DFT results

the gas-phase reaction WFCl5 → WFCl4 + Cl; ωB97M-V//PBE0-D3(BJ); DH_298 (bond dissociation enthalpy): 194.5 kJ mol⁻¹; reaction Gibbs free energy at 298 K and 1 bar: 150 kJ mol⁻¹; reaction Gibbs free energy at 500 K and 1 bar: 120 kJ mol⁻¹; reaction Gibbs free energy at 700 K and 1 bar: 89 kJ mol⁻¹
beta-Ga2O3 (C2/m) containing 3.2×10²¹ zirconium atoms per cubic centimeter in place of 8.33% of its gallium atoms, neutral dopant in a periodic supercell, site coordinated by 6 O, undoped r2SCAN lattice parameters, without SOC; HSE06 on r²SCAN geometries (remark: not checked against measurements); Fermi level relative to the conduction band minimum in the rigid-band model of the undoped host with the same number of electrons: 1.933 eV; N(E_F) of the undoped host with rigid bands filled to the same electron concentration: 3.4e+21 per eV per cm³
a-WO3 with 4.1 OH/nm² (W native oxide model), reaction O-H* + HfCp2Me2 → O-Hf(C5H5)2Me* + CH4 (HfCp2Me2 = bis(cyclopentadienyl)dimethylhafnium), lateral cell area: 1.46 nm²; r²SCAN+rVV10 (remark: one patch of a glass that a learned potential made); d(Hf–O) of the new bond in the product: 2.06 Å
3-layer MoS2 slab with the stacking sequence AbA BcB AbA, site order: bottom to top, uppercase = anion; rev-vdW-DF2 (remark: not checked against measurements); difference in mean electrostatic potential at the atomic sites (layer 2 minus layer 1, counted from the bottom): -51.4 mV; difference in mean electrostatic potential at the atomic sites (layer 3 minus layer 2, counted from the bottom): 51.4 mV
amorphous In-Zn oxide (In:Zn = 1:1), Zn atom (bonded to 4 O; 3.00 Å from the defect) at an O vacancy (charge +2; the missing O was bonded to 1 In and 3 Zn; nearest metals Zn at 2.3 Å, Zn at 2.3 Å, Zn at 2.5 Å, In at 2.5 Å and Zn at 3.0 Å); HSE06 on r²SCAN geometries (remark: such values missed their lab check; a learned potential made the glass); zinc-67 quadrupolar coupling C_Q: 20.9 MHz
AlH2I/θ-CuAl2(001) (Al-terminated); detailed balance with unit sticking on r²SCAN+rVV10//rev-vdW-DF2 (remark: the same calculation in rev-vdW-DF2 missed its lab check on binding energies); log₁₀ of the desorption rate coefficient in s⁻¹ at 200 °C: -4.6; log₁₀ of the desorption rate coefficient in s⁻¹ at 300 °C: -0.8; log₁₀ of the desorption rate coefficient in s⁻¹ at 400 °C: 1.8
ferroelectric orthorhombic (Pca2_1) HfO2 with 1.56% uncompensated oxygen vacancies (per O site), (001) film at -2% biaxial strain, Hf32O63 cell, uniform polarization reversal through the tetragonal structure; r²SCAN+rVV10 (remark: this method missed its lab check; real films switch at far lower fields); ideal coercive field from the steepest point of the switching energy profile, forward: 20.4 MV/cm; intrinsic E_c from the steepest slope of the path (backward): 20.3 MV/cm
the gas-phase reaction Al(CH3)3 + Si(OOH)(OSiH3)3 → Al(OOSi(OSiH3)3)(CH3)2 + CH4, second reactant: a molecular model of a hydroperoxide; surface modeled: silica; ωB97M-V//ωB97X-D3(BJ) (remark: not checked against measurements; the new group bends back onto the metal, which a surface may not allow); ΔH_rxn at 298 K: -193.7 kJ mol⁻¹; ΔG of reaction at 100 °C and 1 bar: -165.5 kJ mol⁻¹; ΔG of reaction at 200 °C and 1 bar: -158.6 kJ mol⁻¹; ΔG of reaction at 300 °C and 1 bar: -151.8 kJ mol⁻¹; ΔG of reaction at 400 °C and 1 bar: -145.0 kJ mol⁻¹
TiSi [Pnma], F migration by the interstitial mechanism, in the fastest direction, along [010]; r²SCAN + harmonic transition-state theory (remark: not checked against measurements; most of the impurity would be trapped at vacancies, so a measured diffusivity would be lower); common logarithm of the diffusion constant in m² s⁻¹ at 100 °C: -17.1; common logarithm of the diffusion constant in m² s⁻¹ at 400 °C: -12.3; common logarithm of the diffusion constant in m² s⁻¹ at 800 °C: -10.1; diffusion E_a (local Arrhenius slope, 400 °C): 0.79 eV; log₁₀ of the diffusivity prefactor in m²/s at 400 °C: -6.3
amorphous InGaZnO4 quenched at 270 K/ps, O atom (bonded to 1 In, 1 Ga and 1 Zn; 2.75 Å from the defect) at an O vacancy holding one H (charge -1; as H on metal; the missing O was bonded to 1 In, 1 Ga and 2 Zn; nearest metals Zn at 1.7 Å, Zn at 1.8 Å, Ga at 1.8 Å, In at 2.6 Å and Zn at 3.3 Å); DFT-r2SCAN (remark: such values missed their lab check; a learned potential made the glass; it may ionize in a larger cell; metals trap two of the electrons, and in HSE06 such forms are almost never as stable as charge +1; the sign means little, as η is near 1); ¹⁷O quadrupolar coupling constant C_Q: 4.09 MHz; η (EFG): 0.93
Al-doped anatase TiO2 with 4 Al substituting for Ti and 2 oxygen vacancies per 16 formula units, energetically preferred among sampled configurations, mechanically free; DFT (LDA) (remark: the same calculation in r2SCAN+rVV10 missed its lab check; a lower form of the anatase cell exists; these methods wrongly put other TiO2 phases below rutile); energy with the rutile phase taken as zero: 13.7 meV per formula unit
electron-impact cracking of OsO3F gas to OsO2F⁺ + O + 2e⁻; PBE0-D3(BJ)//ωB97X-D3(BJ) (remark: not checked against measurements); thermochemical threshold at 0 K: 14.11 eV
unpassivated Mo(110) surface, reaction MoF6 → MoF5* + F* (dissociative adsorption), 1.12 nm² slab cell; RPBE//r²SCAN+rVV10 (remark: not checked against measurements); pre-reaction adsorption energy, negative when bound: -1.41 eV
C [P63/mmc], cleavage on the (0001) plane, graphitic structure, cut between atomic planes 3.33 Å apart; optB88-vdW on rescaled r²SCAN+rVV10 geometries (remark: not checked against measurements); work of cleavage into two relaxed (1×1) surfaces: 0.450 J/m2; rigid W_sep (both faces together, unrelaxed): 0.450 J/m2; ideal cleavage strength (rigid separation, estimated at the r2SCAN+rVV10 peak-stress opening): 2.42 GPa
alpha-quartz SiO2 [P3221, #154], Zn substitutional on Si, energetically preferred configuration in each charge state; DFT-HSE06 (remark: the supercell may bias an open shell's anisotropy; depends on the cell's size; it may have changed its form; not checked against measurements); thermodynamic transition level ε(0/-1) relative to the valence band maximum at a hydrostatic volumetric strain of +1.5%: 2.427 eV
gas-phase dissociative ionization e⁻ + Hf(EtCp)(NMe2)2 → Hf(NMe2)2 + EtCp⁺ + 2 e⁻; B2GP-PLYP-D3(BJ)//ωB97X-D3(BJ) (remark: not checked against measurements; a ground state's spin is unsure); thermochemical threshold at 0 K: 12.14 eV
O vacancy decorated with NH near the interface of amorphous SiO2 on amorphous InGaZnO4, 3.3 angstroms inside the InGaZnO4 (amorphous) from interface 1; HISS (remark: one site in one model; the passivant doesn't stay bonded at the defect; includes a wider rearrangement of the stack; an unsure charge correction; the same calculation in HSE06 missed its lab check); ε(+4/+2) − E_VBM, a-InGaZnO4: 1.91 eV; ε(+2/0) − E_VBM, a-InGaZnO4: 2.32 eV
wurtzite Al0.75Sc0.25N with 8.33% Zn and 8.33% Hf on the cation sublattice, relaxed lattice parameters and positions (zero stress), one Al28Sc12Hf4Zn4N48 SQS, no configurational averaging; DFT-HSE06; stiffened longitudinal acoustic velocity along c: 7.73 km s⁻¹
third intermediate in the aqueous cleavage of the Si-O bond of Si(OSiH3)2F-OSiH3 (a cluster model of SiO2) by water (helped by NH3), 3 further explicit waters, etchant at 1 mol/L, associative path; at this point: adduct; ωB97M-V/SMD//B3LYP-D4; Wiberg bond index of the Si–O bond to the leaving group: 0.35; intrinsic atomic orbital (IAO) charge on the Si center: 1.91 e; q_IAO(leaving O): -0.85 e
monoclinic HfO2, Mo substitutional on Hf, net spin moment: 0 μB for charge +2, 1 μB for charge +1; HISS (remark: the host also self-traps holes; such values missed their lab check); FWHM at 0 K of the luminescence from hole capture by a centre of charge +1: 0.53 eV
near-interface W_In after H addition in a stack of amorphous Al2O3 on (001)-oriented bixbyite In2O3, 0.9 Å from interface 1, on the bixbyite In2O3 side; HISS (remark: one site in one model; the passivant doesn't stay bonded at the defect; its depth differs with its charge; the same calculation in HSE06 missed its lab check); ε(+4/+3) above E_V of bixbyite In2O3: 2.71 eV
the gas-phase protolysis MoF6 + (CH3)3CNH2 → Mo((CH3)3CNH)F5 + HF; ωB97X-D3(BJ); ΔS_r(T = 298 K, P = 1 bar): -17.1 J/(mol K); ΔZPE of reaction: -7.1 kJ mol⁻¹
LiNi2Si (lithium nickel silicide) [Fm-3m, #225], (110) single crystal, transport along [1-10], fully diffuse surface scattering (p = 0); r²SCAN + a Boltzmann size-effect model (remark: not checked against measurements; its bulk resistivity comes from a calculation that missed its lab check); resistivity at 295 K for a film thickness of 5 nm: 12.4 uOhm cm; resistivity at 295 K for a film thickness of 10 nm: 9.39 uOhm cm; resistivity at 295 K for a film thickness of 20 nm: 7.78 uOhm cm
free-standing (211) slab of antipolar orthorhombic (Pbca) Hf0.5Zr0.5O2 with 5 cation layers, 10.0 x 5.2 x 5.1 Å reference cell for hkl, interleaved Hf and Zr planes, top and bottom surfaces each with 4 H2O adsorbed per 90 Å² cell; r²SCAN+rVV10 (remark: not checked against measurements; sensitive to the arrangement of H); average bond length of 3-fold coordinated O at the surface with the higher vacuum level: 2.14 Å; average Bader charge of O bonded to 3 cations at the surface with the higher vacuum level: -1.32 e; average bond length of 4-fold coordinated O at the surface with the higher vacuum level: 2.17 Å; average Bader charge of O bonded to 4 cations at the surface with the higher vacuum level: -1.34 e; average bond length of OH bonded to 1 cation on the surface with the higher vacuum level: 2.10 Å; mean net charge per OH from Bader analysis (bound to 1 cation, higher-vacuum-level face): -0.68 e
Ti substituting for one Pd atom at a depth of 3.9 Å in Pd(100); r²SCAN+rVV10 on rescaled rev-vdW-DF2 geometries (remark: the same calculation in rev-vdW-DF2 missed its lab check on pure metals); energy to replace one palladium atom with titanium using the elemental solids as reservoirs: -3.50 eV
aniline adsorbed on fluorinated β-Ga2O3(010), with 2.9 terminal F and 8.7 bridging F per nm², molecularly adsorbed at 0.73 per nm²; r²SCAN+rVV10 (remark: the surface is metastable, as it has a lower form; a bond of the surface opens); net Bader charge of the adsorbate: 0.26 e; shift in the local vacuum level above the surface upon adsorption: -0.63 eV
a 4-atom Cu cluster on bare WC(0001), ending in W, lowest flat-lying form; r²SCAN+rVV10; min. d(Cu–Cu), intracluster: 2.45 Å; distance to the nearest surface W atom: 2.43 Å; Bader net charge on the supported cluster (positive = electron-deficient): -0.95 e; cluster net spin magnetic moment from Hirshfeld analysis: 0.0 Bohr magnetons; cluster/support interaction energy with the isolated cluster kept at its adsorbed geometry (positive for attraction): 9.80 eV
Co(CH3CH(CH3)NCHCNCH(CH3)CH3) adsorbed on Co/Si-terminated CoSi(100) precovered with 12.8 Si per nm², simulation cell of 1.56 nm² in the surface plane; r²SCAN+rVV10//rev-vdW-DF2 (remark: the same calculation in rev-vdW-DF2 missed its lab check on clean surfaces; the slab's lower magnetic state isn't used); E_f (vs. Co(s), CH4(g), NH3(g), H2(g)): 7.15 eV
clean Cu(100) single-crystal surface, ordered monolayer of the phosphonic acid C4H11O3P (R-PO(OH)2 → RPO3H* + ½ H2, R = butyl); BEEF-vdW on rev-vdW-DF2 geometries (remark: not checked against measurements; a small difference, which magnifies errors); differential reaction energy per molecule from 3.94 to 4.51 molecules/nm² (negative = favorable): -1.6 eV
Al [Fm-3m], free-standing 2.66 nm diameter [110] nanowire, 99 atoms per repeat, 300 K, current along the wire, by projection on atomic spheres; DFT-r2SCAN (remark: the k-mesh may miscount a channel); relative contribution of under-coordinated atoms to the ballistic conductance: 33.0 %
the gas-phase reaction Hf(NMe2)3(StBu) → Hf(NMe2)3 + StBu; a collision-limit estimate on r²SCAN-D4//PBE0-D3(BJ) (remark: not checked against measurements); upper bound on log10(k∞/s⁻¹) at 200 °C: -22.7; upper bound on log10(k∞/s⁻¹) at 300 °C: -15.3; upper bound on log10(k∞/s⁻¹) at 400 °C: -10.0
amorphous SiO2 with one OH group per six Si atoms (Si36O75H6 model), one N2 molecule, at the minimum-energy site of one simulation cell, centre 3.21 Å from the closest atom of the guest-free glass, closest contact N···O = 3.01 Å; r²SCAN on r²SCAN+rVV10 geometries (remark: not checked against measurements; the glass is a bond-switching model); energy of solution from the gas phase (negative if energetically favourable): -0.08 eV